First-principles data

Task: estimate the PBE result for tetragonal MgCu2Se2 [#115].
Answer: lowest Γ-point phonon frequency excluding acoustic modes (imaginary reported as negative) 43.66 1/cm

Q: What does PET-OMat-S (machine-learned potential) give for rhombohedral ordered AlAs0.8Sb0.2 [#160] (+1.6% [0001] uniaxial strain)?
A: The elastic strain energy is 2.307 meV/atom and the σ_uniaxial (tensile > 0) is 1.842 GPa.

Task: estimate the MACE-MPA-0 (machine-learned potential) result for anatase IrO2 [#141].
Answer: formation enthalpy -0.69 eV/atom
Measurements on IrO2 (P42/mnm) find a formation enthalpy of -242 kJ/mol.

Q: What does PBEsol give for a free-standing 2D crystal of ordered GeS0.5Se0.5 (in-plane uniaxial ε = +2%, ⊥ shortest lattice translation)?
A: The lattice parameter a is 3.808 Å, the mean nearest-neighbor separation is 2.442 Å, the vertical height h between the lowest and highest atoms is 2.482 Å, the shortest S nearest-neighbour distance is 2.368 Å, the maximum first-shell bond length around sulfur is 2.515 Å and the in-plane lateral strain is -0.894 %.